First-principles data

When W2Mo2S5Se3 in Pm, no. 6 is calculated with PBE+D3(BJ), the lattice parameter a is 5.533 Å, the b-axis length is 3.200 Å, the cell parameter along the c axis is 12.44 Å, the crystallographic density D_x is 7.215 g/cm^3, the average distance from each atom to its closest neighbor is 2.432 Å and the conventional unit cell angle β is 90.49 degrees.
We ran PBE on Hf3ZrO8 in Amm2, no. 38 and found that its cell volume per atom is 11.4 A^3/atom.